InGaZnO4 quenched into the amorphous state at 3 K ps⁻¹, O atom (bonded to 1 In, 1 Ga and 1 Zn; 3.67 Å from the defect) at an O vacancy holding one H (charge -1; as H on metal; the missing O was bonded to 1 In, 1 Ga and 1 Zn; nearest metals In at 1.7 Å, Ga at 1.8 Å, Zn at 2.1 Å, Zn at 2.8 Å and Ga at 3.1 Å) by r2SCAN (remark: not checked against measurements; a learned potential made the glass; metals trap two of the electrons, and in HSE06 such forms are almost never as stable as charge +1; without the cell's charged background, about 0.2 eV higher per unit of positive charge; with the core hole its sign may differ) -> O 1s XPS binding energy shift (initial-state approximation) referenced to the mean of all O sites in the defect-free film 0.19 eV, initial-state ΔBE(O 1s) vs. the same atom without the defect -0.09 eV